Formula, Space group, System, Functional, Binding energy E_b of the least strongly bound lithium atom [eV], Deintercalation potential of the least strongly bound Li atom [V], Volume occupied by the most loosely bound lithium atom [Å^3], net magnetic moment of the cell with one Li atom removed relative to the pristine cell [μ_B]
LiYZr2O6, Pmc21, element: Li, r²SCAN, 4.94, 4.94, -5.1, 1